Simulation summary

At the CCSD(T)//ωB97X-D3(BJ) level, the H⁻ + VH⁺ ion-pair channel of gas-phase VH$_{2}$ under electron impact (remark: not checked against measurements) shows a thermochemical reaction threshold ΔE(0 K) of 8.78 eV.
At the B2GP-PLYP-D3(BJ)//ωB97X-D3(BJ) level, the gas-phase dissociative electron attachment e⁻ + GeMe(OMe) → GeMe + OCH3⁻ (remark: not checked against measurements) shows a thermochemical reaction threshold ΔE(0 K) of 2.42 eV.
At the ωB97M-V/SMD//B3LYP-D4 level, the H$_{3}$O⁺-assisted cleavage of the Si–N bond of Si(NH$_{2}$)$_{3}$-NHSiH$_{3}$ (a Si3N4 model cluster) by HF in water (3 further explicit waters, etchant at 1 mol/L, its parts already together, associative path) (remark: this method missed its lab check; the change with temperature is unreliable; probably overstates the barrier, as another protonated group would leave first; another path, with a much lower barrier, may be taken instead; ωB97M-V's Si-N barriers are far below those from measured etch rates) shows an effective activation Gibbs energy at 80 °C (maximum rise above the lowest preceding minimum, reactants included) of 56.4 kJ mol⁻¹ and a lg(k/s⁻¹) per bond from Eyring theory at 80 °C and c(preassociated etchant) = 1 mol/L of 4.5.
At the ωB97M(2)//PBE0-D3(BJ) level, the gas-phase reaction Ta(nPr)Cl4 → TaCl4 + nPr shows a ΔH$_{diss}$(298 K) of the bond of 225.1 kJ mol⁻¹.
At the HSE06 hybrid DFT level, Cu on Zn's site next to N on O's site in wurtzite ZnO (space group P63mc) (charge 0, spin 1, about C1 symmetry, nucleus: Cu with 1 N at 1.82 Å and 3 O at 1.98 to 2.02 Å, part of the defect and with the most spin) (remark: transition-metal guests' couplings missed their lab check; much of the isotropic part may be the PAW potential's error; the orbital term is left out, and may be large) shows a ⁶³Cu isotropic hyperfine constant of -100 MHz.
At the r2SCAN+rVV10 level, the band of the symmetric N-H stretch of hydrogen-bonded NH2 bonded to Si (the lower in wavenumber of 2 such; 2 modes per cell) at the reacting site after the step N-MoF5* + N2H4 → N-MoF4(NHNH2)* + HF (earlier: MoF6 binds at N-H and loses F as HF; one surface proton had also moved) on β-Si$_{3}$N$_{4}$(0001) with 6.0 NH$_{2}$/nm² and 6.0 NH/nm² (1.5 nm² cell) (remark: such values missed their lab check in r2SCAN+rVV10; the product may have lower forms) shows a harmonic wave number of the lowest-energy mode in the band of 3460 cm-1, a highest harmonic normal-mode frequency within the band of 3469 cm-1, a harmonic frequency (E ⊥ surface) of 3462 cm-1 and a harmonic IR band position for light polarized parallel to the surface of 3468 cm-1.
According to HSE06 ΔSCF on r2SCAN geometries, the (Zn$_\text{Si}$ + B$_\text{Si}$) complex in silicon-I (charge -1, atom: Zn with 3 Si at 2.33 Å and 1 B at 2.98 Å, part of the defect) (remark: such values missed their lab check, which had only other elements; one k-point can split like atoms by about 0.3 eV) has a Zn 2p core-level binding energy shift relative to substitutional Zn on the Si site in charge state -2 of 0.93 eV.
According to r2SCAN-D4/SMD//B3LYP-D4, Si-O bond breaking by H$_{3}$PO$_{4}$(aq) in SiO$_{2}$ modeled as a Si(OSiH$_{3}$)$_{2}$(OH)-OSiH$_{3}$ cluster (3 further explicit waters, etchant at 1 mol/L, a second alternative to the lowest path found, associative path) (remark: this method missed its lab check) has an effective activation Gibbs energy at 25 °C (maximum rise above the lowest preceding minimum, reactants included) of 84.1 kJ mol⁻¹.
According to r2SCAN+rVV10, a free-standing (112) slab of tetragonal (P42/nmc) HfO$_{2}$ with 8 cation layers (indexed on a 3.6 × 3.6 × 5.2 Å cell, with 1 HF taken up on each face per 36 Å² cell) (remark: not checked against measurements; it may have no barrier to the lower form; only metastable) has an average bond length of surface F bonded to 1 cation of 1.93 angstrom, an average partial charge (Bader) on surface F attached to 1 cation of -0.72 e, a ⟨d$_{M}$–O⟩ for surface μ_3-O of 2.08 angstrom, a mean QTAIM charge of surface O with 3 nearest-neighbour cations of -1.30 e, a ⟨d$_{M}$–OH⟩ for 1-coordinate surface OH of 1.91 angstrom and an avg. OH Bader charge (at the surface, bound to 1 cation) of -0.59 e.
According to RPBE, the Σ9 (114)[1-10] symmetric tilt grain boundary in bcc Mo (pulled along its normal at 0 K with the lateral lattice held, 36-site bicrystal 4.5 Å across at its narrowest with boundaries 14 Å apart, 450 eV cutoff, strain counted from the clean bicrystal's length, tension positive) has a tensile stress at 0% strain of -0.3 GPa, a tensile stress at 3% strain of 8.6 GPa, a tensile stress at 6% strain of 16.0 GPa, a tensile stress at 9% strain of 21.6 GPa, a tensile stress at 12% strain of 24.8 GPa and a tensile stress at 12.75% strain of 24.6 GPa.
At the HSE06 hybrid DFT level, wurtzite GaN with Mg on 4.17% of the cation sites and Zr on 4.17% of the cation sites (stress-free, one quasi-random Ga44Mg2Zr2N48 cell, single domain) (remark: the same calculation in r2SCAN+rVV10 missed its lab check) shows a piezoelectric modulus d$_{33}$ of 3.6 pm/V, a piezoelectric modulus d$_{31}$ of -1.7 pm/V, a piezoelectric modulus d$_{15}$ of -3.1 pm/V and an effective piezoelectric coefficient d33,f of a clamped film along c of 2.62 pm/V.
According to HSE06 on r2SCAN geometries, an O atom (bonded to 1 In and 3 Ga; 3.89 Å from the defect) at an O vacancy (charge 0; the missing O was bonded to 1 In and 2 Ga; nearest metals Ga at 1.7 Å, In at 2.0 Å, Ga at 2.1 Å, Ga at 3.0 Å and Zn at 3.3 Å) in amorphous InGaZnO4 (cooled at 270 K/ps) (remark: such values missed their lab check; a learned potential made the glass) has a ¹⁷O quadrupolar coupling constant C_Q of -2.07 MHz.
At the PBE0-D3(BJ) level, the gas-phase reaction WHF4 → WF3 + HF shows a transition-state imaginary wavenumber (magnitude) of 905 cm-1, a W-H distance of the breaking bond at the TS of 1.879 angstrom, a W-F distance of the breaking bond at the TS of 2.131 angstrom and a d$_{TS}$(F-H), forming bond of 1.113 angstrom.
According to ωB97M-V//r2SCAN+rVV10, the reaction GeH4(g) → GeH3* + H* (dissociative adsorption; GeH3 goes to the C atom and H to the Si atom) at an atom of a step's edge and a top atom bonded to it (bare Si and bare C) on stepped 4H-SiC(000-1) surface with bilayer steps, H-terminated except at the reaction site (2.62 nm² cell) (remark: r2SCAN+rVV10 missed its lab check on barriers) has a ΔE‡ (from the adsorbed state) of 0.39 eV, an energy of the transition state above the separated reactants of -0.01 eV, a reverse activation barrier E$_{a}$(rev) of 3.03 eV and an overall energy barrier (largest rise from any state to a later one) of 0.39 eV.
At the rev-vdW-DF2//r2SCAN+rVV10 level, the reaction O-[C3H9Si]* + MoO2Cl2 → O-MoOCl2(O[C3H9Si])* at a full inhibitor layer of (diethylamino)trimethylsilane (bound by SiMe3(NEt2) + H* → SiC3H9* + C4H11N; 2.7 per nm²) on amorphous Al$_{2}$O$_{3}$ with 7.2×10¹⁴ OH/cm² (1.11 nm² cell) (remark: not checked against measurements; one patch of a glass that a learned potential made; the slab has a lower form) shows a saddle-point energy relative to the isolated reactants of 0.92 eV, a barrier height measured from the adsorbed state of 1.30 eV and an energy of the adsorbed products relative to the separated reactants of -0.34 eV.
At the r2SCAN+rVV10 level, the etch step *RuO + *Cl → RuOCl(g) (the Ru is an adatom, and takes Cl from the terrace) on Ru(0001) with a terrace Cl coverage of 1.0 nm⁻² (1.01 nm² cell) (remark: not checked against measurements; a structure isn't fully relaxed; the open-shell product is less sure) shows an energy change of reaction through to fully separated products of 5.58 eV, a ΔE$_{des}$ of the gaseous product of 5.57 eV and an E$_{des}$ of the product from its lowest-energy adsorbed state found of 5.65 eV.
At the RPBE on rescaled r2SCAN geometries level, C at a vacancy trap on the Si sublattice of trinickel silicide (space group Pm-3m) (C next to 4 Ni) (remark: not checked against measurements) shows a binding energy of interstitial carbon to the vacancy excluding ZPE (positive for attraction) of 0.62 eV and an energy released when the vacancy captures an interstitial C atom (positive if exothermic, with r²SCAN zero-point correction) of 0.67 eV.
At the rev-vdW-DF2 level, Si in place of one Al atom 1.1 Å below the Al-terminated Al3Ti(110) surface (remark: this method missed its lab check on pure metals) shows a substitutional energy of Si at the Al site (μ_Si and μ_Al from the pure solids) of -0.19 eV and a segregation energy E$_{seg}$ with respect to the same type of site at a depth of 4.0 Å (negative if this site is favoured) of 0.13 eV.
According to r2SCAN+rVV10, a C atom (bonded to H and 2 C; one of 3 alike) of intact adsorbed pyridine on pristine Cu(111) (coverage 1.14 per nm²) has a r(C-H) of 1.08 angstrom, a minimum C–C bond length of 1.38 angstrom, an upper end of the C–C bond-length range of 1.39 angstrom and a z − z(top heavy atom of the adsorbate-free surface) of 4.3 angstrom.
According to ωB97M-V//ωB97X-D3(BJ), the gas-phase dissociation TeMe⁺ → Te + CH3⁺ (remark: not checked against measurements) has a 0 K dissociation energy of 3.63 eV.
At the r2SCAN + a Boltzmann size-effect model level, CaPd5 (space group P6/mmm) ((0001) top surface, current in that plane and perpendicular to [11-20], single crystal with fully diffuse surfaces) (remark: not checked against measurements; its bulk resistivity comes from a calculation that missed its lab check) shows an electrical resistivity at T = 295 K for a square cross-section interconnect line with 5 nm width of 41.9 micro-ohm cm, an electrical resistivity at T = 295 K for a square cross-section interconnect line with 10 nm width of 31.7 micro-ohm cm and an electrical resistivity at T = 295 K for a square cross-section interconnect line with 20 nm width of 26.6 micro-ohm cm.
According to r2SCAN meta-GGA, N migration by the vacancy mechanism in α-quartz GeO2 (space group P3121) (path: the lowest for long-range travel, on O's site, paired with a vacancy of O, charge -1) (remark: a rival form or path lies close; depends on the cell's size; not checked against measurements) has a lowest principal component of the activation elastic dipole tensor, transition state minus the orientation average of the ground state (positive if the crystal expands) of -3.7 eV, an intermediate principal value of the saddle-point elastic dipole tensor relative to the orientation-averaged ground state (positive = expansive) of 3.8 eV and a largest principal value of the saddle-point elastic dipole tensor relative to the orientationally averaged ground-state dipole tensor (positive for lattice expansion) of 10.2 eV.
According to HSE06 + a hydrogenic model with r2SCAN's band mass, Er on Ge's site in α-GeTe (space group R3m) (remark: spin-orbit coupling matters here, and is left out; this method missed its lab check; 4f levels left out) has a (1+/0) level relative to the valence band maximum of 0.73 eV and a (1+/0) level's depth below the conduction band minimum of 0.00 eV.
According to ωB97M-V//ωB97X-D3(BJ), the gas-phase dissociative electron attachment e⁻ + SnH2Cl2 → SnH2Cl + Cl⁻ (remark: not checked against measurements) has a thermochemical reaction threshold ΔE(0 K) of 0.31 eV.
At the harmonic transition-state theory on rev-vdW-DF2 level, the surface reaction AlH(CH$_{3}$)$_{2}$Cl* + TiCl$_{3}$* → Al(CH$_{3}$)$_{2}$Cl* + TiHCl$_{3}$* on the Al-terminated γ-TiAl(110) surface (remark: this method missed its lab check on barriers; the barrier may be far too high, as the path may not begin at the reactant's lowest pose; the path may not begin at the reactant's pose; no saddle, as the path falls straight to the products) shows a log10(k$_{rev}$/s⁻¹) at 300 °C, per site at unit coverages of 4.4.
According to r2SCAN-D4/SMD//B3LYP-D4 with no outer waters, the aqueous conversion of [Cd(C3H4N2)(OH)(H2O)4]⁺ (octahedral, singlet, ligand bound by 1 ring N, protonated at ring N) to [Cd(C3H4N2)(OH)(H2O)2]⁺ (tetrahedral, singlet, ligand bound by 1 ring N, protonated at ring N) (balanced by liquid water; ligand, in any protonation state: imidazole) (remark: not checked against measurements) has a ΔG°(25 °C) of 6.6 kJ mol⁻¹.
At the HSE06 hybrid DFT level, wurtzite AlN with Mg and Zr substituting for 12.5% and 12.5% of all cations, respectively, and confined to every second (0001) plane (stress-free, Al36Mg6Zr6N48 cell) shows a v$_{L}$ along c at constant D of 9.38 km/s.
According to LAK on r2SCAN geometries, a Zn atom (bonded to 4 O; 3.07 Å from the defect) at an O vacancy holding one H (charge -1; as H on metal; the missing O was bonded to 3 In and 1 Zn; nearest metals In at 1.7 Å, Zn at 2.0 Å, Zn at 2.2 Å, Zn at 2.7 Å and Zn at 3.0 Å) in In-Zn-O in the amorphous phase (In:Zn at. ratio 1:3) (remark: such values missed their lab check; a learned potential made the glass; it may ionize in a larger cell; metals trap two of the electrons, and in HSE06 such forms are almost never as stable as charge +1) has a nuclear quadrupole coupling constant C_Q of ⁶⁷Zn of 12.4 MHz.
At the harmonic transition-state theory on optB88-vdW//rev-vdW-DF2 level, CH$_{3}$NCH$_{2}$* -> CH$_{2}$NCH$_{2}$* + H* on PtSi(011) with Si termination, in the b < a < c setting (remark: the same calculation in rev-vdW-DF2 missed its lab check on barriers; the barrier may be too low, as DFT didn't follow the whole path) shows a lg(k$_{fwd}$/s⁻¹) at 200 °C of 0.5, a lg(k$_{fwd}$/s⁻¹) at 300 °C of 2.5, a lg(k$_{fwd}$/s⁻¹) at 400 °C of 3.9, a log10(k$_{rev}$/s⁻¹) at 300 °C, per site at unit coverages of 5.3 and a common logarithm of the reaction probability per molecule striking the surface from the gas at 300 °C of 0.0.
According to LAK on r2SCAN geometries, an O atom (bonded to 1 In and 2 Ga; 2.29 Å from the defect) at an O vacancy holding one H (charge -1; as H on metal; the missing O was bonded to 2 In, 1 Ga and 1 Zn; nearest metals Zn at 1.9 Å, Ga at 2.0 Å, In at 2.1 Å, In at 2.4 Å and Ga at 3.4 Å) in amorphous oxide with a metal composition of In:Ga:Zn = 3:1:2 (remark: such values missed their lab check; a learned potential made the glass; it may ionize in a larger cell; metals trap two of the electrons, and in HSE06 such forms are almost never as stable as charge +1) has a ¹⁷O quadrupolar coupling constant C_Q of -4.39 MHz.
According to DD-RSH-CAM, Te on Si's site in FeSi-type RuSi (space group P213) (remark: a further charge may be stable; a charge may not be stable; this method missed its lab check) has a most positive stable charge of 2 e.
According to transition-state theory on optB88-vdW//r2SCAN+rVV10, the reaction Hf(NMe2)4 → C8H23HfN4* + H* (by C-H scission; Hf(NMe2)4 = tetrakis(dimethylamido)hafnium) at a full inhibitor layer of butylphosphonic acid (bound by BuPO3H2 → PC4H10O3* + H*; 3.8 per nm²) on bare TiSi$_{2}$(001) in the C54 phase (1.57 nm² cell, gas at 10 Pa) (remark: not checked against measurements; an unconfirmed saddle; assumes that the H is carried off; the slab has a lower form; with estimated vibrations) has a lg(r$_{net}$ / s⁻¹) per site, competing pathways excluded, T = 150 °C of -13.6, a lg(r$_{net}$ / s⁻¹) per site, competing pathways excluded, T = 250 °C of -12.3 and a lg(r$_{net}$ / s⁻¹) per site, competing pathways excluded, T = 350 °C of -11.5.